the aqueous [Cu(C6H18N4)(H2O)]²⁺ ion (square pyramidal, doublet, ligand bound by 4 amine N; ligand, in any protonation state: triethylenetetramine) was studied in ωB97M-V/SMD//B3LYP-D4 with no outer waters, where its Cu charge in Knizia's intrinsic atomic orbital scheme equals 1.28 e, its intrinsic atomic orbital charge on the triethylenetetramine ligand equals 0.67 e, its sum of IAO atomic charges over the coordinated water molecule equals 0.04 e, its IAO partial charge of the most positively charged hydrogen atom equals 0.425 e and its Cu atomic spin density equals 0.65.
Within r²SCAN, an Au-for-Y substitution (Au_Y) in rhombohedral yttrium oxyfluoride is found to have a shortest Au–O separation, defect charge -4 of 2.66 angstrom and an Au dopant offset from the lattice site at q = -4 of 1.08 angstrom.
one additional Ni atom in an amorphous SiOₓ network with x = 1.5 (q = +1, E_F = E_g/2 above the VBM, average of the lowest-energy sites of all cells) was studied in DD-PBE0 on r2SCAN geometries (remark: not checked against measurements; the glass is a bond-switching model; this method may prefer other sites), where its solution energy with a gas-phase Ni atom as reference equals -0.53 eV.
Co on Hf's site in HfSiO4 in I41/amd (charge +1, spin 3, about C1 symmetry, nucleus: Si with 4 O at 1.59 to 1.67 Å, 3.34 Å from the atom with the most spin) was studied in PBEsol on HSE06 geometries (remark: a lower, rearranged state exists; the ground state is unsure; the isotropic part lacks core polarization), where its ²⁹Si a_iso equals 3.70 MHz and its axial spin-dipolar term b of the ²⁹Si A-tensor (A∥ = a_iso + 2b) equals -0.26 MHz.
gaseous Ti(NHMe)(NMe2)3 (name: tris(dimethylamido)(methylamido)titanium) was studied in G0W0@ωB97X-D3(BJ)//ωB97X-D3(BJ) (remark: not checked against measurements), where its electron binding energy of occupied level 19, numbered downward from the highest with degenerate levels taken together equals 26.8 eV.
Within PBEsol on r2SCAN geometries, an Sb atom inserted into amorphous Ti37Al27C36 (relaxed from the largest voids, site-averaged) (remark: the same calculation in r2SCAN missed its lab check; a learned potential made the glass; other atoms move most in some hops; an estimate, as the glass settled further at some sites; single hops understate the barrier to diffusion) is found to have a transition-state solution energy for the easiest hop, relative to bulk antimony of 2.71 eV.
Ge3N4 (germanium nitride) in P63/m (β-Si3N4 structure, uniaxial tensile stress along [0001]) was studied in r²SCAN, where its lateral strain ε_lat normal to the plane containing the load axis and [2-1-10] at 1% longitudinal tensile strain equals -0.2 %, its lateral strain ε_lat normal to the plane containing the load axis and [2-1-10] at 2.5% longitudinal tensile strain equals -0.5 %, its lateral strain ε_lat normal to the plane containing the load axis and [2-1-10] at 5% longitudinal tensile strain equals -1.0 %, its lateral strain ε_lat normal to the plane containing the load axis and [2-1-10] at 7.5% longitudinal tensile strain equals -1.5 %, its lateral strain ε_lat normal to the plane containing the load axis and [2-1-10] at 10% longitudinal tensile strain equals -2.0 % and its lateral strain ε_lat normal to the plane containing the load axis and [2-1-10] at 12.5% longitudinal tensile strain equals -2.6 %.
Within harmonic transition-state theory on rev-vdW-DF2, the elementary step SiH3Cl(ads) → SiH2Cl(ads) + H(ads) on CO-precovered (5.7 nm⁻²) δ-Ni2Si(100) with Ni termination, indexed in the b < a < c setting (in-plane cell area 1.05 nm²) (remark: this method missed its lab check on clean surfaces' barriers; the layer rearranges into a higher form than its reference, and a lower one may exist; it may split as it lands) is found to have a log10 of the forward rate constant in s⁻¹ at 200 °C of 12.9, a log10 of the forward rate constant in s⁻¹ at 300 °C of 13.0 and a log10 of the forward rate constant in s⁻¹ at 400 °C of 13.0.